Simulation summary

Q: What does PBEsol give for Ir1 Ru2 (I4/mmm, No. 139) (fixed IrPt2 cell)?
A: The DOS within ~0.2 eV of E_F is 1.065 states/eV per atom, the mean carrier speed at the Fermi energy is 5.291 10⁵ m/s, the orientationally averaged unscreened plasma frequency is 8.545 eV, the intraband plasma energy for polarisation parallel to the basal plane is 8.844 eV, the bare c-axis plasma frequency ω_p,c is 7.912 eV and the orientationally averaged ρλ figure of merit is 4.741 10⁻¹⁶ Ω m².

Q: What does HSE06 give for Au1 Ni1 Te1 (F-43m, No. 216)?
A: The DOS within ~0.2 eV of E_F is 0.373 states/eV per atom and the mean carrier speed at the Fermi energy is 8.483 10⁵ m/s.